With r2SCAN, we obtain for triclinic Be1 F6 Pd1 (#1) a F2 release energy of 1.76 eV per molecule and a first-step weight loss due to F2 release of 8.3 %.
With r2SCAN, we obtain for Cs2RbCoF6 (Fm-3m) (species: F2, start: crystal) a F2 release energy of 6.22 eV per molecule and a first-step weight loss due to F2 release of 3.6 %.